Computed values

When Ga₂In₃Sr (Immm, No. 71) is calculated with r²SCAN, the electrons per atom (filled shells, In 5s) is 1.2, the band centre from the Fermi level (filled shells, In 5s) is -5.18 eV, the electrons per atom (filled shells, In 5p) is 1.9, the band centre from the Fermi level (filled shells, In 5p) is -3.26 eV, the electrons per atom (filled shells, Ga 4s) is 1.2 and the band centre from the Fermi level (filled shells, Ga 4s) is -6.26 eV. When CsSeO₂Cl (P2₁/m, No. 11) is calculated with r²SCAN, the electrons per atom (filled shells, Cs 5p) is 6.0, the band centre from the valence band top (filled shells, Cs 5p) is -6.11 eV, the electrons per atom (filled shells, Se 4p) is 2.3, the band centre from the valence band top (filled shells, Se 4p) is -4.43 eV, the electrons per atom (filled shells, Cl 3p) is 5.5 and the band centre from the valence band top (filled shells, Cl 3p) is -1.46 eV. When Zn₃Ho (Pnma, No. 62) is calculated with r²SCAN, the electrons per atom (filled shells, Ho 5d) is 2.9, the band centre from the Fermi level (filled shells, Ho 5d) is -2.07 eV, the electrons per atom (filled shells, Zn 3d) is 9.9 and the band centre from the Fermi level (filled shells, Zn 3d) is -7.34 eV. When IrSr₃Ba (Pmn2₁, No. 31) is calculated with r2SCAN+rVV10, the electrons per atom (filled shells, Ba 5p) is 6.0, the band centre from the Fermi level (filled shells, Ba 5p) is -14.15 eV, the electrons per atom (filled shells, Ir 5d) is 8.9 and the band centre from the Fermi level (filled shells, Ir 5d) is -1.76 eV. When MnBi₂YO₆ (P1, No. 1) is calculated with r2SCAN+U, the electrons per atom (filled shells, Y 4d) is 1.2, the band centre from the valence band top (filled shells, Y 4d) is -3.42 eV, the electrons per atom (filled shells, Bi 6s) is 1.7, the band centre from the valence band top (filled shells, Bi 6s) is -8.60 eV, the electrons per atom (filled shells, Bi 6p) is 1.4 and the band centre from the valence band top (filled shells, Bi 6p) is -3.68 eV. When IrLa₂Ge₃ (Pmm2, No. 25) is calculated with r²SCAN, the electrons per atom (filled shells, Ge 4s) is 1.3, the band centre from the Fermi level (filled shells, Ge 4s) is -8.85 eV, the electrons per atom (filled shells, Ge 4p) is 2.8 and the band centre from the Fermi level (filled shells, Ge 4p) is -3.02 eV. We ran r²SCAN on Li2MnVSe4 (P2/m) and found that its electrons per atom (filled shells, Mn 3d) is 5.3, its band centre from the Fermi level (filled shells, Mn 3d) is -3.49 eV, its electrons per atom (filled shells, V 3d) is 3.6, its band centre from the Fermi level (filled shells, V 3d) is -1.94 eV, its electrons per atom (filled shells, Se 4p) is 4.9 and its band centre from the Fermi level (filled shells, Se 4p) is -3.06 eV. We ran r²SCAN on GaNi₂P (P2₁/c, No. 14) and found that its electrons per atom (filled shells, P 3p) is 3.6 and its band centre from the Fermi level (filled shells, P 3p) is -5.26 eV. When Cu₂CaO₄ (Pmna, No. 53) is calculated with r²SCAN, the electrons per atom (filled shells, Cu 3d) is 9.0, the band centre from the valence band top (filled shells, Cu 3d) is -2.90 eV, the electrons per atom (filled shells, O 2p) is 5.0 and the band centre from the valence band top (filled shells, O 2p) is -2.50 eV. When Al₄Ga₂PtLa (P4/mmm, No. 123) is calculated with r²SCAN, the electrons per atom (filled shells, Ga 4s) is 1.0, the band centre from the Fermi level (filled shells, Ga 4s) is -7.19 eV, the electrons per atom (filled shells, Ga 4p) is 2.3, the band centre from the Fermi level (filled shells, Ga 4p) is -3.10 eV, the electrons per atom (filled shells, Al 3p) is 2.0 and the band centre from the Fermi level (filled shells, Al 3p) is -3.93 eV. When W₂Ta₃Ti₂ (C2/m, No. 12) is calculated with r²SCAN, the electrons per atom (filled shells, Ti 3d) is 2.9, the band centre from the Fermi level (filled shells, Ti 3d) is -1.38 eV, the electrons per atom (filled shells, Ta 5d) is 4.1, the band centre from the Fermi level (filled shells, Ta 5d) is -1.88 eV, the electrons per atom (filled shells, W 5d) is 5.1 and the band centre from the Fermi level (filled shells, W 5d) is -2.14 eV. We ran r²SCAN on LaSbO₂Se (Cmcm, No. 63) and found that its electrons per atom (filled shells, La 5d) is 1.5, its band centre from the valence band top (filled shells, La 5d) is -3.05 eV, its electrons per atom (filled shells, La 4f) is 0.2, its band centre from the valence band top (filled shells, La 4f) is -1.77 eV, its electrons per atom (filled shells, Sb 5s) is 1.5 and its band centre from the valence band top (filled shells, Sb 5s) is -6.88 eV.